Within transition-state theory on rev-vdW-DF2//r2SCAN+rVV10, the reaction O-[C6H15Si]* + MoCl5 → O-MoCl4* + [C6H15Si]Cl at a full inhibitor layer of butyl(dimethylamino)dimethylsilane (bound by SiMe2(nBu)(NMe2) + H* → SiC6H15* + C2H7N; 2.1 per nm²) on amorphous SiO2 with 4.1 OH per nm² (1.45 nm² cell, gas at 10 Pa) (remark: not checked against measurements; an unconfirmed saddle; one patch of a glass that a learned potential made; the slab has a lower form; with estimated vibrations) is found to have a log10 of the first-order rate constant for reaction of the adsorbed species, in s⁻¹, at 400 °C of -5.4.
The reaction RuCpEt(CO)2 → C9H9O2Ru* + H* (by C-H scission; RuCpEt(CO)2 = dicarbonyl(cyclopentadienyl)(ethyl)ruthenium) on Cu(111) (clean surface) (cell footprint 0.88 nm², gas pressure set to 10 Pa) was studied in transition-state theory on optB88-vdW//r2SCAN+rVV10 (remark: r2SCAN+rVV10 missed its lab check on sticking probabilities; a lower path may exist; with estimated vibrations), where its log10 of the first-order rate constant for reaction of the adsorbed species, in s⁻¹, at 250 °C equals -3.7.
The reaction SiMe3Cl → SiMe3* + Cl* (SiMe3Cl = chlorotrimethylsilane) on amorphous Al2O3 with 7.2×10¹⁴ OH/cm² (cell footprint 1.11 nm², gas pressure set to 10 Pa) was studied in transition-state theory on optB88-vdW//r2SCAN+rVV10 (remark: r2SCAN+rVV10 missed its lab check on sticking probabilities; one patch of a glass that a learned potential made; the slab has a lower form; with estimated vibrations), where its log10 of the first-order rate constant for reaction of the adsorbed species, in s⁻¹, at 250 °C equals -0.6.
The reaction aniline → C6H6N* + H* (by C-H scission, on the surface's metal atoms) on Mo(110) with a (2×1) overlayer of 0.5 ML O in threefold hollow sites (cell footprint 1.12 nm², gas pressure set to 10 Pa) was studied in transition-state theory on optB88-vdW//r2SCAN+rVV10 (remark: r2SCAN+rVV10 missed its lab check on sticking probabilities; with estimated vibrations), where its log10 of the first-order rate constant for reaction of the adsorbed species, in s⁻¹, at 250 °C equals 1.6.
The reaction [C4H7O]* + Ru(tmm)(CO)3 → [C4H7O]Ru(tmm)(CO)2* + CO (Ru(tmm)(CO)3 = tricarbonyl(trimethylenemethane)ruthenium) at a full inhibitor layer of butanal (bound by butanal → C4H7O* + ½ H2; 4.0 per nm²) on W(110) (clean surface) (cell footprint 1.48 nm², gas pressure set to 10 Pa) was studied in transition-state theory on rev-vdW-DF2//r2SCAN+rVV10 (remark: not checked against measurements; from a constrained structure, not a true saddle; with estimated vibrations), where its log10 of the first-order rate constant for reaction of the adsorbed species, in s⁻¹, at 250 °C equals -18.4.
The reaction O-[C4H12NSi]* + Ru(EtCp)2 → O-Ru(EtCp)* + [C4H12NSi]EtCp (Ru(EtCp)2 = bis(ethylcyclopentadienyl)ruthenium) at a full inhibitor layer of bis(dimethylamino)dimethylsilane (bound by SiMe2(NMe2)2 + H* → SiC4H12N* + C2H7N; 1.4 per nm²), less one molecule per cell, on Cu2O(100) with a bridging OH density of 5.6 nm⁻², as a model of the native oxide on Cu (cell footprint 1.43 nm², gas pressure set to 10 Pa) was studied in transition-state theory on HSE06-D3(BJ)//r2SCAN+rVV10 (remark: not checked against measurements; from a constrained structure, not a true saddle; with estimated vibrations), where its log10 of the first-order rate constant for reaction of the adsorbed species, in s⁻¹, at 250 °C equals -35.6.
The reaction N-H* + Ru(EtCp)(dmpd) → N-Ru(dmpd)* + EtCpH (Ru(EtCp)(dmpd) = (2,4-dimethylpentadienyl)(ethylcyclopentadienyl)ruthenium) at a full inhibitor layer of butanal (bound by butanal → C4H8O*; 0.9 per nm²) on a-Si3N4 slab terminated by NH2 (4.3 nm⁻²) and NH (4.3 nm⁻²) (cell footprint 1.16 nm², gas pressure set to 10 Pa) was studied in transition-state theory on rev-vdW-DF2//r2SCAN+rVV10 (remark: not checked against measurements; crowded by its periodic images; its edge-sharing tetrahedra may be unusually reactive; one patch of a glass that a learned potential made; the slab has a lower form; with estimated vibrations), where its log10 of the first-order rate constant for reaction of the adsorbed species, in s⁻¹, at 250 °C equals -6.6.
The reaction MoCl5 → MoCl4* + Cl* at a full inhibitor layer of aniline (bound by aniline → C6H6N* + ½ H2; 1.9 per nm²) on bare Ru(0001) (1.57 nm² cell, gas at 10 Pa) was studied in transition-state theory on optB88-vdW//r2SCAN+rVV10 (remark: not checked against measurements; an unconfirmed saddle; the inhibitors move aside, over an unknown barrier; with estimated vibrations), where its log10 of the first-order rate constant for reaction of the adsorbed species, in s⁻¹, at 400 °C equals 12.4 and its log10 of the fraction of impinging molecules that react at 400 °C equals 0.0.
The reaction MoCl5 → MoCl4* + Cl* at a full inhibitor layer of aniline (bound by aniline + OH* → C6H6N* + H2O; 2.7 per nm²), less one molecule per cell, on amorphous TiO2 with 4.1 OH per nm² (1.46 nm² cell, gas at 10 Pa) was studied in transition-state theory on rev-vdW-DF2//r2SCAN+rVV10 (remark: not checked against measurements; one patch of a glass that a learned potential made; with estimated vibrations), where its log10 of the first-order rate constant for reaction of the adsorbed species, in s⁻¹, at 400 °C equals 4.8.
The reaction Hf(NMe2)4 → Hf(NMe2)3* + NMe2* (Hf(NMe2)4 = tetrakis(dimethylamido)hafnium) at a full inhibitor layer of acetic acid (bound by AcOH + OH* → C2H3O2* + H2O; 4.1 per nm²), less one molecule per cell, on amorphous MoO3 with 4.1 OH per nm² (a model of molybdenum's native oxide) (1.46 nm² cell, gas at 10 Pa) was studied in transition-state theory on optB88-vdW//r2SCAN+rVV10 (remark: not checked against measurements; from a constrained structure, not a true saddle; its electronic state is in doubt; one patch of a glass that a learned potential made; the reference layer relaxed to a lower form; with estimated vibrations), where its log10 of the first-order rate constant for reaction of the adsorbed species, in s⁻¹, at 250 °C equals 8.1.
The reaction O-H* + HfCp2Me2 → O-Hf(C5H5)Me2* + CpH (HfCp2Me2 = bis(cyclopentadienyl)dimethylhafnium) at a full inhibitor layer of aniline (bound by aniline + OH* → C6H6N* + H2O; 4.2 per nm²), less one molecule per cell, on amorphous HfO2 with 6.7×10¹⁴ OH/cm² (cell footprint 1.19 nm², gas pressure set to 10 Pa) was studied in transition-state theory on rev-vdW-DF2//r2SCAN+rVV10 (remark: not checked against measurements; a surface atom is drawn up, over an unknown barrier; an unconfirmed saddle; one patch of a glass that a learned potential made; with estimated vibrations), where its log10 of the first-order rate constant for reaction of the adsorbed species, in s⁻¹, at 250 °C equals -14.1.
Within transition-state theory on HSE06-D3(BJ)//r2SCAN+rVV10, the reaction GeH4 → GeH3* + H* (opening one of the surface's Si-Si bonds) on hydrogen-terminated silicon (110) surface with one H atom on each topmost Si (cell footprint 1.25 nm², gas pressure set to 10 Pa) (remark: r2SCAN+rVV10 missed its lab check on sticking probabilities; with estimated vibrations) is found to have a log10 of the first-order rate constant for reaction of the adsorbed species, in s⁻¹, at 250 °C of -12.0.